Simulation summary

- Si(100)(2×1)-H, one H atop each dimer atom, etch step (*Si)SiF3 + HCl(g) → *SiH + SiClF3(g) (HCl breaking the last Si-Si back bond; once the site has reacted with 2 HF), cell area 1.18 nm²: transition-state theory on rev-vdW-DF2//r2SCAN+rVV10 (remark: r2SCAN+rVV10 missed its lab check on barriers; a lower path may exist; other bonds change too) lg(r/s⁻¹) per free surface site at 25 °C, starting from the gas at a pressure of 1 Torr -22.3, lg(r/s⁻¹) per free surface site at 250 °C, starting from the gas at a pressure of 1 Torr -11.6, lg(r/s⁻¹) per free surface site at 600 °C, starting from the gas at a pressure of 1 Torr -5.8, log10(k/s⁻¹) from the adsorbed state at 25 °C -15.6, log10(k/s⁻¹) from the adsorbed state at 250 °C -4.1
- Zr(0001)/w-Al₀.₇₅Sc₀.₂₅N(0001)/Zr(0001) junction in short circuit, 8 cation planes thick, ordered alloy with zigzag chains of the rarer cation, hcp Zr strained to fit the film, single domain, planes counted from the interface that the polarization points away from: r2SCAN+rVV10 (remark: not checked against measurements; an interface reacted) polar cation–anion off-centring along the film normal in cation layer 7 0.57 Å, polar cation–anion off-centring along the film normal in cation layer 8 0.57 Å
- Mo substituting for Si at the coincidence interface of tetragonal MoSi2(110) with bcc Ta(110), most stable site, one antisite atom per 1.06 nm², matched at 3:7 surface cells, rotated by 24.7°, Ta strained by 1.4% and -3.1%: r2SCAN meta-GGA (remark: an idealized interface, with no sites tried inside the Ta) nearest-neighbor Mo-Mo separation around the Mo antisite 2.57 Å, nearest-neighbour Mo-Si distance of the antisite atom 2.58 Å, nearest-neighbour Mo-Ta distance of the antisite atom 2.61 Å, Mo antisite Bader charge 0.08 e, m_Mo,antisite (Hirshfeld) 0.00 μB, volume of the Voronoi cell centred on the Mo antisite atom 14.9 Å3
- gas-phase reaction Al(iPr-amd)Cl2 → Al(CH3)Cl2 + CH3CH(CH3)NCNCH(CH3)CH3, iPr-amd: N,N'-diisopropylacetamidinate: CCSD(T)//PBE0-D3(BJ) (remark: the same calculation in ωB97M-V missed its lab check on main-group barriers; the saddle lies below the separated products; a bond opens before this saddle, over an unknown barrier) activation enthalpy at 298 K (one step) 255.0 kJ mol⁻¹
- SiHN(C(CH₃)(NCH(CH₃)₂))(CH(CH₃)₂) surface species on (100)-oriented, Co/Si-terminated CoSi: rev-vdW-DF2 (remark: this method missed its lab check) energy of formation from CH₄(g), NH₃(g), SiH₄(g) and H₂(g) 4.38 eV
- monoclinic (P21/c) HfO2 with Ca on 3.12% of the cation sites and compensating vacancies on 1.56% of the O sites, clamped to the polar phase's (111) plane at +3% biaxial strain, in its own lowest orientation, one quasi-random Hf31CaO63 cell: DFT (PBEsol) (remark: not checked against measurements) smallest of the three pseudocubic lattice parameters 4.963 Å, intermediate pseudo-cubic cell parameter 5.134 Å, max(a_pc, b_pc, c_pc) 5.327 Å
- pristine MgO (100) facet, O atom (bonded to H and C, and to Mg of the surface) of intact adsorbed HCOOH, at a coverage of 0.71/nm²: r2SCAN ΔSCF on r2SCAN+rVV10 geometries (remark: at best metastable, as a reacted form is lower) E_B(O 1s) (adsorbate-free surface E_vac = 0, calibrated to one experimental line) 537.19 eV, O 1s BE shift from the substrate signal 3.32 eV, O 1s XPS shift due to initial-state effects, measured from the substrate's own peak 2.35 eV, final-state contribution to the O 1s core-level shift relative to the substrate peak 0.97 eV
- clean amorphous InGaZnO₄ surface, C atom (in C2H6N; bonded to 3 H and N; one of 2 alike) of the adsorbed product of the step Ta(NMe2)5 → Ta(NMe2)4* + NMe2*, at a coverage of 0.86/nm²: r2SCAN ΔSCF on r2SCAN+rVV10 geometries (remark: its lab check passed, but had no case like this; one small patch, and a learned potential made the glass; the product may have lower forms) E_B(C 1s) (adsorbate-free surface E_vac = 0, calibrated to one experimental line) 291.08 eV
- slab model of the orthorhombic Pbcn ZrO₂ (101) surface (free-standing, 8 cation layers), 2 adsorbed H₂O per face per 41 Å² surface unit cell, indices based on a 5.0 × 5.6 × 5.2 Å unit cell: PBEsol on r2SCAN+rVV10 geometries (remark: not checked against measurements; the Pbcn crystal isn't quite a minimum; it may have no barrier to the lower form; sensitive to the arrangement of H; only metastable) unsigned vacuum potential jump ΔV_vac between opposite faces 0.00 eV
- supported Sb_6 cluster on bare m-HfO₂(1̄11), most stable configuration found, no reaction with the surface: DFT (PBEsol) (remark: the same calculation in r2SCAN+rVV10 missed its lab check; a larger cell may hold a lower, longer shape) energy gain per atom on clustering of isolated adatoms (positive if clustering is favorable) 1.52 eV, adatom detachment energy (one atom, final state an isolated adatom) 2.19 eV, cluster binding energy per atom with respect to atoms in vacuum (> 0 if bound) 2.79 eV, fragmentation energy into adsorbed clusters of 4 and 2 atoms 1.04 eV, fragmentation energy into adsorbed clusters of 3 and 3 atoms 1.14 eV
- gas-phase dissociative ionization e⁻ + SiMe2(NC4H8) → SiMe(NC4H8)⁺ + CH3 + 2 e⁻, ligand: pyrrolidino: ωB97M-V//ωB97X-D3(BJ) (remark: not checked against measurements) thermodynamic threshold energy at 0 K 9.42 eV
- bare Si(100), with buckled dimers (p(2×2)) versus amorphous Si2N2O with 1.7 NH2, 3.4 OH and 3.4 NH per nm², initial uptake of GeCl4 with no inhibitor, partial pressure of the precursor: 10 Pa: transition-state theory on optB88-vdW//r2SCAN+rVV10 (no better than guessing on published processes) (remark: r2SCAN+rVV10 missed its lab check on sticking probabilities; first steps on ideal surfaces, not a film's selectivity; one patch of a glass that a learned potential made; the slab has a lower form; this approach missed its lab check on selectivity; uptake on bare Si may be too low) Δlog₁₀(uptake rate) at 400 °C (bare Si minus Si₂N₂O) 4.0, Δlog₁₀(uptake rate) at 500 °C (bare Si minus Si₂N₂O) 3.8, Δlog₁₀(uptake rate) at 600 °C (bare Si minus Si₂N₂O) 3.5
- substitutional Ga at a site 1.4 Å below the Mo(100) surface: BEEF-vdW on rescaled rev-vdW-DF2 geometries (remark: the same calculation in rev-vdW-DF2 missed its lab check on pure metals; reference state: run without spin, though it may be magnetic) ΔE_seg (this site minus the equivalent site at 4.6 Å depth) 0.05 eV
- gas-phase abstraction pathway from In(CH₃)₃ + Cl to In(CH₂)(CH₃)₂ + HCl: ωB97X-D3(BJ) molar activation entropy from infinitely separated reactants along the doublet reaction path at 1 bar and 298 K -123.5 J/(mol K), zero-point energy of the doublet transition state relative to the separated reactants -12.1 kJ mol⁻¹
- rearranged form of bare C54-TiSi2(001), after adsorbing 5.1 H per nm², removal of one surface atom as Ti(g), cell area 1.57 nm²: RPBE//r2SCAN+rVV10 (remark: not checked against measurements; an upper bound) E_removal (easiest site found, any ligands from the surface) 6.23 eV
- ordinary Si-O bond in the near-interface region of a-SiO₂ on a-InGaZnO₄, model 2, 2.1 Å into the amorphous SiO2 from interface 1, total charge 0, reaction: Si-O + H2 → Si-H + H-O: HSE06 + transition-state theory with a kT/h prefactor (remark: one path at one site in one model; may include a change elsewhere in the stack; the reactants have a lower arrangement; not checked against measurements) log10(k_f/s⁻¹) with zero-point energy correction at 125 °C -19.1, log10(k_f/s⁻¹) with zero-point energy correction at 400 °C -5.8
- PtSe₂/Ga₂S₃ heterobilayer with polar α-In₂Se₃-type Ga₂S₃, 1×1 on 1×1 cells, the polar layer strained to fit: r2SCAN+rVV10 (remark: not checked against measurements) biaxial strain of the α-In2Se3-type Ga2S3 layer 2.63 %, magnitude of the electrostatic potential step across a lone α-In2Se3-type Ga2S3 layer on this lattice 1.513 V, isotropic in-plane strain imposed on the PtSe₂ layer 0.00 %
- pristine Ru(0001), Ta atom (bonded to 5 N, and to 2 Ru of the surface) of intact adsorbed Ta(NMe2)5, at a coverage of 0.99/nm²: RPBE ΔSCF on r2SCAN+rVV10 geometries (remark: its lab check passed, but had no case like this; its calibration, in a metal, may not carry over; at best metastable, as a reacted form is lower; less sure for a transition metal in a compound) Fermi-referenced Ta 4f7/2 XPS binding energy calibrated to a single measured peak 24.04 eV
- ZrO₂:(Gd,Ta) in the polar Pca2₁ phase, on 3.12% and 3.12% of cation sites respectively, stress-free, Zr₃₀GdTaO₆₄ SQS supercell, one configuration: DFT-LDA average low-frequency dielectric constant at constant strain 24.8, clamped static relative permittivity along a (long axis) 21.5, ε_22(0), electronic plus ionic, at fixed strain 27.1, clamped static relative permittivity along the polar axis c 25.8
- pristine (0001) facet of β-phase Si₃N₄, etch step *Si + *NH2 + HCl(g) → *Si-Cl + NH3(g) (HCl turning NH2 into NH3; once the site has reacted with 2 HCl), in-plane cell area of 1.50 nm²: rev-vdW-DF2//r2SCAN+rVV10 (remark: not checked against measurements; the surface is metastable, as it has a lower form) energy change on adsorption of the intact reactant (negative if bound) -0.67 eV, ΣE(isolated products) − ΣE(isolated reactants) -0.18 eV, energy of reaction from infinitely separated reactants to surface-bound products prior to desorption -2.10 eV, E_des of the gaseous product 1.92 eV
- Cu on the Ni site at the Σ3 (111)[11̄0] symmetric tilt grain boundary of CsCl-type NiAl, with 3.52 solute atoms per square nanometre: PBEsol + Landauer transport (remark: the same calculation in r2SCAN missed its lab check on pure metals' clean boundaries; may not be converged) solute contribution to the specific grain boundary resistance 0.036 fΩ m², RA product 0.716 fΩ m², mean electron reflectance 43.7 %, ballistic Landauer conductance per unit area 0.6106 ×10¹⁵ S/m²
- the reaction MoCl2* → MoCl* + Cl* on Si-terminated tetragonal MoSi2(112): harmonic transition-state theory on rev-vdW-DF2 (remark: this method missed its lab check on barriers) log10 of the forward rate coefficient in s⁻¹ at 200 °C 5.4, log10 of the forward rate coefficient in s⁻¹ at 300 °C 6.7, log10 of the forward rate coefficient in s⁻¹ at 400 °C 7.7, log10 of the reverse rate constant in s⁻¹ at 300 °C, per site at unit coverages 4.4
- vanadium(III) nitride in #187, Al interstitial: optB86b-vdW on r2SCAN geometries (remark: not checked against measurements; a structure wasn't relaxed in its final electronic state) E_sol(Al) vs. bulk Al 8.33 eV
- SiN(C(CH3)(NCH3))(CH3) adsorbed on Co(0001): rev-vdW-DF2 Bader charge on the adsorbate (net) 0.28 e, adsorption-induced work function shift Δφ for a surface area of 0.85 nm² per adsorbate -2.08 eV, ω_max of the adsorbate (harmonic) 3078 cm-1
- AlB2-type TaB2 in P6/mmm, r2SCAN structure: LAK + Boltzmann transport with a constant relaxation time (remark: the same calculation in r2SCAN missed its lab check on Hall coefficients for a constant mean free path) low-field ordinary Hall constant at 295 K for a field applied along the a direction (positive if hole-like) -1.13 ×10⁻¹⁰ m³/C, ordinary Hall coefficient R_0 in the low-field limit (T = 295 K, H ∥ c, negative for electrons) -1.02 ×10⁻¹⁰ m³/C, orientationally averaged weak-field ordinary Hall coefficient at 295 K -1.10 ×10⁻¹⁰ m³/C
- the reaction Co(acac)2* → Co(CH3C(O)CHC(CH2)O)(acac)* + H* on Al/Co-terminated CoAl(110), acac: acetylacetonate: harmonic transition-state theory on rev-vdW-DF2 (remark: this method missed its lab check on barriers; the program warned about an electronic state) log10 of the reverse rate constant in s⁻¹ at 300 °C, per site at unit coverages 5.0
- gaseous GeH(NMe2), name: (dimethylamido)hydridogermanium: ωB97M-V without VV10//ωB97X-D3(BJ) (remark: not checked against measurements) static isotropic electronic polarizability α_iso 10.6 Å3
- Sc-doped wurtzite AlN with Sc on 33.3% of cation sites, +3% biaxially strained (0001) film, disorder represented by a single Al₃₂Sc₁₆N₄₈ SQS, concerted polarization flip through the flat-layered hexagonal structure: DFT-LDA (remark: the same calculation in r2SCAN+rVV10 missed its lab check; real films switch at far lower fields) forward-switching intrinsic E_c, from the steepest gradient of the energy–polarization path 4.5 MV/cm, homogeneous-switching coercive field from the path's steepest slope, backward 4.3 MV/cm
- cyclopentadienyl on the Cu(111) surface, A = 0.9 nm²: rev-vdW-DF2 electron work function at a surface coverage of 4.4 nm⁻² 4.50 eV, average net Bader charge on each adsorbate at 4.4 nm^-2 -0.35 e
- neutral Cs atom interacting with a second neutral Cs atom in vacuum, lowest-lying state found, central collision (b = 0), energy in the centre-of-mass frame: scalar-relativistic Hartree-Fock (remark: not checked against measurements) minimum internuclear distance at a collision energy of 1000 eV 0.762 Å, minimum internuclear distance at a collision energy of 3000 eV 0.541 Å
- reaction Ir(MeCp)(chd)* → Ir(cyclo[C(CH2)CHCHCHCH])(chd)* + H* on Ir(111) precovered with 7.4 O per nm², 1.61 nm² cell, chd: 1,3-cyclohexadiene: rev-vdW-DF2 (remark: the barrier may be too high, as the path starts above the reactants' lowest state) breaking C-H bond distance at the TS 1.50 Å, magnitude of the imaginary frequency at the transition state in the rigid-slab approximation 835 cm-1, net Bader charge of the adsorbate at the transition state 0.42 e, zero-point energy correction to the forward activation energy -0.10 eV
- gas-phase EI fragmentation RuF₄ + e⁻ → [RuF₃]⁺ + F + 2e⁻: r2SCAN-D4//ωB97X-D3(BJ) (remark: not checked against measurements; a ground state's spin is unsure) thermodynamic threshold energy at 0 K 14.31 eV